At the r2SCAN+rVV10 level, the reaction O-H* + O-B(OEt)2* → (O)2B(OEt)* + EtOH (later ligand exchange; following O-H* + B(OEt)3 → O-B(OEt)2* + EtOH; the grafted B is bonded to one O of the surface) on non-crystalline SiO2 bearing 4.1 surface OH groups per nm² (1.45 nm² cell) (remark: one patch of a glass that a learned potential made) shows a highest occupied level of the slab (before the step, relative to vacuum) of -7.58 eV, a lowest unoccupied level of the slab (before the step, relative to vacuum) of -1.62 eV and a change in the cell's outward dipole (at the transition state, from the surface before the step) of 0.08 e Å.